Relaxed structures from a DFT study of the etch step (*O)3SiF + HF(g) + H2O(g) → (*O)2SiF2 + *OH + H2O(g) (HF breaking the Si-O back bond, with H2O as the proton's relay; once the site has reacted with 1 HF) on bare α-quartz SiO2(0001), closed by siloxane bridges

They can include metastable forms, forms that only their symmetry keeps from distorting, and reference structures, such as a clean host or a free molecule. Many lattices were held, and may come from another functional. Learned potentials proposed many of the starting structures, and made any amorphous part.

A slab (2 F, 16 H, 77 O and 35 Si atoms), relaxed in r2SCAN+rVV10 with the first 56 atoms held:
130
Lattice="12.8783 0 0 -6.4392 11.153 0 0 0 25" pbc="T T F"
O 4.898 0.035 6
H 0.004 0.703 6.009
O 0.299 1.628 6
H 8.283 2.296 6.009
O 8.578 3.221 6
H 3.683 3.89 6.009
O 3.978 4.815 6
H -0.916 5.483 6.009
O -0.621 6.408 6
H 7.363 7.076 6.009
O 7.658 8.001 6
H 2.764 8.669 6.009
O 3.058 9.595 6
H -1.836 10.263 6.009
H 6.634 0.006 6.192
H 2.035 1.599 6.192
H 10.314 3.192 6.192
H 5.714 4.786 6.192
H 1.115 6.379 6.192
H -3.484 7.972 6.192
H 4.794 9.565 6.192
O 7.541 0.274 6.441
O 2.942 1.867 6.441
O -1.658 3.46 6.441
O 6.621 5.053 6.441
O 2.022 6.647 6.441
O -2.578 8.24 6.441
O 5.701 9.833 6.441
Si 4.106 0.968 7.098
Si -0.493 2.562 7.098
Si 7.786 4.155 7.098
Si 3.187 5.748 7.098
Si -1.413 7.341 7.098
Si 6.866 8.935 7.098
Si 2.267 10.528 7.098
O 9.677 0.513 7.697
O 5.077 2.107 7.697
O 0.478 3.7 7.697
O 8.757 5.293 7.697
O 4.157 6.887 7.697
O -0.442 8.48 7.697
O -5.042 10.073 7.697
O -0.869 1.538 8.291
O 7.41 3.131 8.291
O 2.81 4.724 8.291
O -1.789 6.317 8.291
O 6.49 7.911 8.291
O 1.891 9.504 8.291
O -2.709 11.097 8.291
Si 10.744 0.739 8.89
Si 6.144 2.333 8.89
Si 1.545 3.926 8.89
Si -3.054 5.519 8.89
Si 5.225 7.113 8.89
Si 0.625 8.706 8.89
Si -3.974 10.299 8.89
O 6.553 0.882 9.45
O 1.93 2.467 9.439
O 10.183 4.059 9.449
O -3.557 8.846 9.445
O 4.698 10.432 9.439
O 5.639 5.673 9.482
O 0.971 7.248 9.497
O 5.517 3.161 10.116
O 0.958 4.76 10.143
O -3.635 6.361 10.131
O 4.585 7.942 10.113
O 0.071 9.562 10.148
O -4.55 11.117 10.138
O 10.195 1.597 10.153
Si 1.842 1.467 10.697
Si 10.384 3.105 10.744
Si 5.561 4.651 10.723
Si -3.638 7.86 10.712
Si 4.593 9.44 10.698
Si 0.033 11.068 10.732
Si 0.941 6.264 10.766
H -0.394 3.889 10.874
O -1.099 3.509 11.413
O 0.489 1.52 11.569
O 3.282 9.583 11.646
O 5.144 0.029 11.663
O 7.699 0.337 11.706
O 3.046 1.872 11.69
O 4.266 4.777 11.694
O 6.852 4.905 11.662
O 2.202 6.627 11.7
O 7.92 7.966 11.651
O -2.386 8.206 11.679
O 5.847 9.747 11.665
O -0.343 6.217 11.757
O 9.336 3.297 11.963
Si 0.348 1.41 13.18
Si 7.818 0.38 13.327
Si 3.093 1.93 13.312
Si 4.217 4.607 13.319
Si 7.006 5.004 13.277
Si 2.326 6.714 13.321
Si 7.875 7.78 13.273
Si -2.28 8.312 13.298
Si 3.24 9.441 13.272
Si 5.997 9.838 13.274
Si -1.372 11.056 13.293
Si -0.426 6.148 13.389
Si 9.055 3.022 13.528
O 11.731 1.835 13.608
O -5.862 11.016 13.639
O 7.983 6.222 13.653
O 3.333 7.897 13.702
O -1.285 9.5 13.705
O 3.689 0.524 13.836
O 8.935 1.432 13.801
O 4.135 3.064 13.755
O 7.593 3.63 13.843
O 6.515 8.422 13.836
O 1.887 10.083 13.832
O 6.35 0.657 13.937
O 1.591 2.215 13.851
O 2.909 5.332 13.888
O 5.553 5.259 13.936
O -1.751 6.907 13.868
O -3.748 8.562 13.915
O 4.541 10.173 13.909
O -0.445 4.671 14.031
O 0.867 6.947 13.95
H 11.268 1.184 14.155
O 10.039 3.688 14.602
Si -1.416 4.106 15.194
F -0.717 2.948 15.992
F -1.659 5.236 16.262

A slab (2 F, 16 H, 77 O and 35 Si atoms), relaxed in r2SCAN+rVV10 with the first 56 atoms held:
130
Lattice="12.8783 0 0 -6.4392 11.153 0 0 0 25" pbc="T T F"
O 4.898 0.035 6
H 0.004 0.703 6.009
O 0.299 1.628 6
H 8.283 2.296 6.009
O 8.578 3.222 6
H 3.683 3.89 6.009
O 3.978 4.815 6
H -0.916 5.483 6.009
O -0.621 6.408 6
H 7.363 7.076 6.009
O 7.658 8.001 6
H 2.764 8.669 6.009
O 3.058 9.595 6
H -1.836 10.263 6.009
H 6.634 0.006 6.192
H 2.035 1.599 6.192
H 10.314 3.192 6.192
H 5.714 4.786 6.192
H 1.115 6.379 6.192
H -3.484 7.972 6.192
H 4.794 9.565 6.192
O 7.541 0.274 6.441
O 2.942 1.867 6.441
O -1.658 3.46 6.441
O 6.621 5.054 6.441
O 2.022 6.647 6.441
O -2.578 8.24 6.441
O 5.701 9.833 6.441
Si 4.106 0.968 7.098
Si -0.493 2.562 7.098
Si 7.786 4.155 7.098
Si 3.186 5.748 7.098
Si -1.413 7.342 7.098
Si 6.866 8.935 7.098
Si 2.267 10.528 7.098
O 9.677 0.514 7.697
O 5.077 2.107 7.697
O 0.478 3.7 7.697
O 8.757 5.293 7.697
O 4.157 6.887 7.697
O -0.442 8.48 7.697
O -5.042 10.073 7.697
O -0.869 1.538 8.291
O 7.41 3.131 8.291
O 2.81 4.724 8.291
O -1.789 6.317 8.291
O 6.49 7.911 8.291
O 1.891 9.504 8.291
O -2.709 11.097 8.291
Si 10.744 0.739 8.89
Si 6.144 2.333 8.89
Si 1.545 3.926 8.89
Si -3.054 5.519 8.89
Si 5.224 7.113 8.89
Si 0.625 8.706 8.89
Si -3.974 10.299 8.89
O 1.93 2.455 9.442
O 10.087 4.046 9.445
O -3.551 8.85 9.444
O 6.558 0.887 9.456
O 5.65 5.676 9.483
O 0.981 7.259 9.504
O 4.716 10.438 9.451
O 5.511 3.161 10.114
O -3.614 6.369 10.137
O 4.599 7.944 10.12
O 0.066 9.566 10.143
O 10.156 1.572 10.152
O 1.091 4.776 10.163
O -4.535 11.117 10.155
Si 1.898 1.47 10.705
Si 10.4 3.089 10.699
Si 5.576 4.651 10.718
Si -3.615 7.866 10.712
Si 4.615 9.441 10.706
Si 0.049 11.066 10.73
Si 0.974 6.254 10.764
O -0.98 3.46 11.08
H -0.374 2.744 11.324
O 0.558 1.526 11.642
O 6.881 4.881 11.648
O 5.173 0.03 11.68
O 7.728 0.321 11.696
O 3.089 1.868 11.713
O 4.293 4.791 11.701
O -0.325 6.227 11.741
O 2.214 6.662 11.721
O 7.945 7.971 11.654
O -2.365 8.225 11.679
O 3.316 9.577 11.67
O 5.876 9.75 11.671
O 9.459 3.356 11.994
Si 7.865 0.377 13.313
Si 0.438 1.351 13.269
Si 3.165 1.925 13.336
Si 4.257 4.619 13.323
Si 7.048 4.989 13.259
Si 2.339 6.709 13.337
Si 7.913 7.76 13.272
Si -2.25 8.305 13.298
Si 3.272 9.429 13.293
Si 6.03 9.798 13.28
Si -1.317 11.042 13.307
Si -0.411 6.131 13.361
Si 9.112 3.026 13.533
O 11.819 1.819 13.629
O 8.038 6.2 13.633
O 3.342 7.891 13.744
O -1.246 9.485 13.715
O -5.799 10.952 13.669
O 8.998 1.427 13.756
O 4.192 3.073 13.761
O 7.64 3.616 13.828
O 6.538 8.377 13.833
O 1.928 10.091 13.847
O 3.753 0.52 13.862
O 6.403 0.654 13.939
O 1.669 2.17 13.919
O 2.946 5.331 13.898
O 5.604 5.259 13.932
O -1.734 6.891 13.854
O -3.719 8.552 13.921
O 4.584 10.156 13.924
O -0.455 4.632 13.962
O 0.876 6.904 13.973
H 11.269 1.169 14.091
O 10.075 3.639 14.659
Si -1.366 4.099 15.187
F -0.626 2.972 15.993
F -1.583 5.254 16.232

A slab (2 F, 16 H, 77 O and 35 Si atoms), relaxed in r2SCAN+rVV10 with the first 56 atoms held:
130
Lattice="12.8783 0 0 -6.4392 11.153 0 0 0 25" pbc="T T F"
O 4.898 0.035 6
H 0.004 0.703 6.009
O 0.299 1.628 6
H 8.283 2.296 6.009
O 8.578 3.221 6
H 3.683 3.89 6.009
O 3.978 4.815 6
H -0.916 5.483 6.009
O -0.621 6.408 6
H 7.363 7.076 6.009
O 7.658 8.001 6
H 2.764 8.669 6.009
O 3.058 9.595 6
H -1.836 10.263 6.009
H 6.634 0.006 6.192
H 2.035 1.599 6.192
H 10.314 3.192 6.192
H 5.714 4.786 6.192
H 1.115 6.379 6.192
H -3.484 7.972 6.192
H 4.794 9.565 6.192
O 7.541 0.274 6.441
O 2.942 1.867 6.441
O -1.658 3.46 6.441
O 6.621 5.053 6.441
O 2.022 6.647 6.441
O -2.578 8.24 6.441
O 5.701 9.833 6.441
Si 4.106 0.968 7.098
Si -0.493 2.562 7.098
Si 7.786 4.155 7.098
Si 3.187 5.748 7.098
Si -1.413 7.341 7.098
Si 6.866 8.935 7.098
Si 2.267 10.528 7.098
O 9.677 0.513 7.697
O 5.077 2.107 7.697
O 0.478 3.7 7.697
O 8.757 5.293 7.697
O 4.157 6.887 7.697
O -0.442 8.48 7.697
O -5.042 10.073 7.697
O -0.869 1.538 8.291
O 7.41 3.131 8.291
O 2.81 4.724 8.291
O -1.789 6.317 8.291
O 6.49 7.911 8.291
O 1.891 9.504 8.291
O -2.709 11.097 8.291
Si 10.744 0.739 8.89
Si 6.144 2.333 8.89
Si 1.545 3.926 8.89
Si -3.054 5.519 8.89
Si 5.225 7.113 8.89
Si 0.625 8.706 8.89
Si -3.974 10.299 8.89
O 6.558 0.884 9.447
O 10.232 4.052 9.392
O 5.634 5.653 9.424
O 4.73 10.438 9.44
O 1.932 2.47 9.464
O 0.916 7.24 9.513
O -3.533 8.869 9.486
O 10.135 1.565 10.122
O 5.558 3.168 10.138
O 0.975 4.746 10.15
O -3.624 6.358 10.139
O 4.639 7.943 10.138
O 0.081 9.565 10.143
O -4.607 11.137 10.126
Si 1.865 1.477 10.724
Si 10.222 3.082 10.678
Si 5.556 4.679 10.698
Si -3.593 7.854 10.734
Si 4.651 9.452 10.706
Si 0.083 11.066 10.726
Si 0.917 6.233 10.777
H -0.537 2.953 11.384
O 8.952 3.293 11.65
O -1.376 3.39 11.588
O 4.238 4.814 11.637
O 5.22 0.008 11.69
O 7.771 0.315 11.674
O 0.553 1.681 11.706
O 3.134 1.78 11.669
O 6.803 5.06 11.655
O 2.186 6.67 11.682
O 7.978 7.984 11.684
O -2.327 8.157 11.702
O 3.349 9.592 11.66
O 5.913 9.792 11.66
O -0.331 6.15 11.82
Si 7.931 0.421 13.289
Si 3.309 1.908 13.277
Si 8.912 3.137 13.262
Si 4.208 4.655 13.262
Si 6.937 5.111 13.27
Si 2.331 6.746 13.299
Si 7.933 7.825 13.305
Si -2.202 8.275 13.32
Si 3.32 9.451 13.287
Si 6.055 9.901 13.272
Si -1.235 11.009 13.314
Si 0.534 1.506 13.355
Si -0.371 6.134 13.454
O 4.317 3.096 13.642
O -5.804 11.081 13.64
O 8.989 1.574 13.662
O 7.972 6.264 13.71
O 3.374 7.897 13.697
O -1.179 9.449 13.712
O 7.485 3.693 13.789
O 2.866 5.317 13.83
O 3.854 0.518 13.871
O 6.469 0.648 13.934
O 1.867 2.22 13.907
O 10.065 4.05 13.927
O 5.486 5.401 13.906
O -1.717 6.866 13.935
O 0.891 7.033 13.948
O 6.597 8.506 13.861
O -3.663 8.567 13.941
O 2.005 10.155 13.855
O 4.61 10.193 13.913
O -0.692 2.155 14.166
O -0.216 4.72 14.173
H 9.753 4.698 14.568
Si -0.539 3.469 15.113
F 0.688 3.277 16.084
F -1.718 3.645 16.14
